{"formula": "ilmenite (TiFeO₃)", "case": "+3% (0001) biaxial strain, out-of-plane dimension fixed", "experiment": "unstrained TiFeO3 (ilmenite, R-3): ordered moment = 4 μB (for Fe)", "xc": "PBE", "DOS within ~0.2 eV of EF [states/eV per atom]": 0.464, "spin polarisation in the vicinity of the Fermi level [%]": -100, "maximum site-projected spin moment [Bohr magnetons]": 3.550, "elastic strain energy [meV/atom]": 24.07, "mean in-plane stress (negative in compression) [GPa]": 12.21}